## Cs3ZnBr5 in I4/mcm
r²SCAN+rVV10 results
Zn–Br nearest-neighbor distance: 2.40 Å
Cs–Br nearest-neighbor distance: 3.54 Å

## MgZr3C2 in P63/mmc
DFT-r2SCAN results
Zr–C nearest-neighbor distance: 2.25 Å
closest Mg–Mg contact distance: 3.34 Å